Calculated properties

Q: What does PET-MAD-S 1.6 (machine-learned potential) give for SnSi4Ge5 (space group I-4, tetragonal)?
A: The atomic volume is 23 Å3/atom.

Q: What does r2SCAN give for cubic CaKF3?
A: The theoretical band-gap energy is 7.1 eV.
Experimentally, CaKF3 (Pnma) has a band gap of 10.86 eV.